First-principles data

Q: What does r2SCAN-L give for TiNb3C2N2 (P4/mmm)?
A: The volume per atom is 10.8 Å3/atom.